formula & symmetry & system & theory & remark & result \\
\hline
tetradymite-type Bi2Te2Se & R-3m & +5.4% shear strain between [11-20] and [1-100] & GFN1-xTB (tight binding) & - & strain energy E$_s$ 6.794 meV atom⁻¹; shear stress τ 1.402 GPa \\
trigonal S & P3$_2$21, No. 154 & +1.5% uniaxial deformation along [0001] & DFT (LDA) & doubtful: it relaxed to a cell whose proportions differ from the given one's by over 8% & strain energy E$_s$ 2.090 meV atom⁻¹; uniaxial tensile stress (negative in compression) 2.102 GPa \\